Simulation summary

1. cyclo[C(C(C)(CH<sub>3</sub>))CCC(CH)CHCH](ads) → cyclo[C(C(C)(CH<sub>3</sub>))CCC(C)CHCH](ads) + H(ads) on Ru(0001): harmonic transition-state theory on optB88-vdW//rev-vdW-DF2 (remark: the same calculation in rev-vdW-DF2 missed its lab check on barriers) log10 of the rate constant of the forward reaction in s⁻¹ at 200 °C 8.3, log10 of the rate constant of the forward reaction in s⁻¹ at 300 °C 9.2, log10 of the rate constant of the forward reaction in s⁻¹ at 400 °C 9.8, log10 of the reverse reaction rate per site in s⁻¹ at unit coverages and 300 °C 8.0
2. dissociation of adsorbed N<sub>2</sub>H<sub>4</sub> into adsorbed NH<sub>2</sub>NH and H on Br-precovered Mo(110) (6.2 Br atoms per nm²), in-plane cell area 1.12 nm²: harmonic transition-state theory on RPBE//rev-vdW-DF2 log10 of the rate constant of the forward reaction in s⁻¹ at 200 °C 6.2, log10 of the rate constant of the forward reaction in s⁻¹ at 300 °C 7.4, log10 of the rate constant of the forward reaction in s⁻¹ at 400 °C 8.3, log10 of the reverse reaction rate per site in s⁻¹ at unit coverages and 300 °C -0.8
3. step from cyclo[CH<sub>2</sub>CHCHCHCH<sub>2</sub>CHCHCH]* and O* (initial state) to cyclo[CCHCH<sub>2</sub>CHCHCHCH<sub>2</sub>CH]* and OH* (final state) on the Rh(111) facet: harmonic transition-state theory on r2SCAN+rVV10//rev-vdW-DF2 (remark: the same calculation in rev-vdW-DF2 missed its lab check on barriers; the slab's lower magnetic state isn't used) log10 of the forward rate coefficient in s⁻¹ per surface site at 200 °C, for unit coverages of the reactants -2.7, log10 of the forward rate coefficient in s⁻¹ per surface site at 300 °C, for unit coverages of the reactants 0.1, log10 of the forward rate coefficient in s⁻¹ per surface site at 400 °C, for unit coverages of the reactants 2.1, log10 of the reverse reaction rate per site in s⁻¹ at unit coverages and 300 °C 2.1
4. the reaction IrCp(CO)2* + O* → Ir(cyclo[CCHCHCHCH])(CO)2* + OH* on Ir(211): harmonic transition-state theory on RPBE//rev-vdW-DF2 (remark: a pose with a barely broken bond is lower) log10 of the forward rate coefficient in s⁻¹ per surface site at 200 °C, for unit coverages of the reactants -11.2, log10 of the forward rate coefficient in s⁻¹ per surface site at 300 °C, for unit coverages of the reactants -6.9, log10 of the forward rate coefficient in s⁻¹ per surface site at 400 °C, for unit coverages of the reactants -4.0
5. surface reaction Mo(NH)Cl(ads) → MoNCl(ads) + H(ads) on the Mo/N-terminated (001) plane of β-Mo<sub>2</sub>N: harmonic transition-state theory on r2SCAN+rVV10//rev-vdW-DF2 (remark: the same calculation in rev-vdW-DF2 missed its lab check on barriers) log10 of the rate constant of the forward reaction in s⁻¹ at 200 °C 2.5, log10 of the rate constant of the forward reaction in s⁻¹ at 300 °C 4.4, log10 of the rate constant of the forward reaction in s⁻¹ at 400 °C 5.7, log10 of the reverse reaction rate per site in s⁻¹ at unit coverages and 300 °C 3.5